DFT results

r2SCAN+D3(BJ)-ATM predicts that a neutral Ga antisite on the Si site (Ga_Si) in orthorhombic Sc5Ga2Si (Fmmm, orthorhombic) (supercell of 32 atoms) has an average DOS within approximately ±0.4 eV of the Fermi level of 0.948 states/eV per atom.
BEEF-vdW gives monoclinic NiPd5C2 (C2, monoclinic) an average DOS within approximately ±0.4 eV of the Fermi level of 0.435 states/eV per atom.
DFT (r2SCAN) gives SrMg6In6 (C2/m) an average DOS within approximately ±0.4 eV of the Fermi level of 0.357 states/eV per atom.
MVS predicts that a neutral missing B atom (v_B) in tetragonal Sc2Ir5B2Si (P4/mbm, tetragonal) (supercell of 40 atoms) has an average DOS within approximately ±0.4 eV of the Fermi level of 0.201 states/eV per atom.
DFT (r2SCAN) gives a neutral missing Si atom (v_Si) (next to 6 Au and 3 Y) in trigonal YAuSi (P31m, trigonal) (supercell of 27 atoms) an average DOS within approximately ±0.4 eV of the Fermi level of 0.272 states/eV per atom.
DFT-PBEsol gives Li replacing Ag (Li_Ag) in tetragonal La5AgSn2 (I4/mmm, tetragonal) (1 out of 4) an average DOS within approximately ±0.4 eV of the Fermi level of 1.062 states/eV per atom.
r2SCAN+rVV10 gives tetragonal Mg2Rh5NiB2 (P4/mbm, tetragonal) an average DOS within approximately ±0.4 eV of the Fermi level of 0.471 states/eV per atom, a spin polarisation near the Fermi level of -21.38 % and a max. atomic spin moment ms of 0.981 Bohr magnetons.
DFT (r2SCAN) gives a neutral Y vacancy in Sr3MgY3S8 (R-3m) (30-atom cell) an average DOS within approximately ±0.4 eV of the Fermi level of 0.276 states/eV per atom.